Simulation summary

Task: estimate the optB88-vdW//rev-vdW-DF2 result for the step in which surface-bound Al(N(CH3)2)2 and RhF6 react to leave Al(N(CH3)2)2F and RhF5 bound to the (110) face of RhAl terminated by aluminum and rhodium (remark: the same calculation in rev-vdW-DF2 missed its lab check; the path may rise further; a lower minimum lies just before the saddle; only an estimate, as no saddle converged; further bonds break past the saddle; the top lies below the separated reactants or products).
Answer: activation energy Ea (reference: reactants adsorbed separately) -0.47 eV

Task: estimate the optB88-vdW//rev-vdW-DF2 result for C2H2* + O* → CHC* + OH* on Mo(111) (remark: the same calculation in rev-vdW-DF2 missed its lab check).
Answer: activation energy Ea (reference: reactants adsorbed separately) 1.26 eV

Task: estimate the r²SCAN+rVV10//rev-vdW-DF2 result for the reaction Zn(C2H5)* + H* → Zn* + C2H6* on Cu(111) (remark: the same calculation in rev-vdW-DF2 missed its lab check).
Answer: activation energy Ea (reference: reactants adsorbed separately) 1.54 eV

Q: What does RPBE//rev-vdW-DF2 give for the reaction CH3C(C)CHC(CH2)CH2* + O* → CH3C(C)CC(CH2)CH2* + OH* on Ru(10-15)?
A: The activation energy Ea (reference: reactants adsorbed separately) is 1.79 eV.

Task: estimate the optB88-vdW//rev-vdW-DF2 result for CCHCHC* + O* → CCHCC* + OH* on Rh(211) (remark: the same calculation in rev-vdW-DF2 missed its lab check; the barrier may be too low, as DFT didn't follow the whole path).
Answer: activation energy Ea (reference: reactants adsorbed separately) 1.53 eV

Q: What does RPBE//rev-vdW-DF2 give for CH3CH2OH* + Cl* → CH3CH2O* + HCl* on Ni(111)?
A: The activation energy Ea (reference: reactants adsorbed separately) is 1.23 eV.

Task: estimate the r²SCAN+rVV10//rev-vdW-DF2 result for the reaction TiHBr3* + H* → TiBr3* + H2* on Al-terminated Al3Ti(110) (remark: the same calculation in rev-vdW-DF2 missed its lab check; the saddle is only one stage's, and another may be higher; DFT didn't follow the whole path).
Answer: activation energy Ea (reference: reactants adsorbed separately) 0.91 eV

Task: estimate the r²SCAN+rVV10//rev-vdW-DF2 result for the elementary step *WOCl4 + *BH2 → *WOCl3 + *BH2Cl on the W(110) surface (remark: the same calculation in rev-vdW-DF2 missed its lab check; only an estimate, as no saddle converged; further bonds break past the saddle).
Answer: activation energy Ea (reference: reactants adsorbed separately) 0.60 eV

Q: What does optB88-vdW//rev-vdW-DF2 give for CH2C* + O* → CHC* + OH* on Ir(111) (remark: the same calculation in rev-vdW-DF2 missed its lab check)?
A: The activation energy Ea (reference: reactants adsorbed separately) is 1.64 eV.

Task: estimate the optB88-vdW//rev-vdW-DF2 result for the reaction WCl6* + H* → WCl5* + HCl* on Si-terminated tetragonal WSi2(112) (remark: the same calculation in rev-vdW-DF2 missed its lab check; only an estimate, as no saddle converged).
Answer: activation energy Ea (reference: reactants adsorbed separately) 1.29 eV

Q: What does r²SCAN+rVV10//rev-vdW-DF2 give for the reaction TiCpCl2* + AlH3Cl* → TiHCpCl2* + AlH2Cl* on Al-terminated γ-TiAl(110) (remark: the same calculation in rev-vdW-DF2 missed its lab check; the energy of spin polarization is rev-vdW-DF2's; a bond is so stretched that an adsorbate may be little more than its pieces; the barrier may be far too high, as the path may not begin at the reactant's lowest pose; the slab's lower magnetic state isn't used; further bonds break past the saddle)?
A: The activation energy Ea (reference: reactants adsorbed separately) is 0.37 eV.

Q: What does r²SCAN+rVV10//rev-vdW-DF2 give for the reaction MoI4* + H* → MoI3* + HI* on Si-terminated Mo5Si3(110) (remark: the same calculation in rev-vdW-DF2 missed its lab check; only an estimate, as no saddle converged)?
A: The activation energy Ea (reference: reactants adsorbed separately) is 1.39 eV.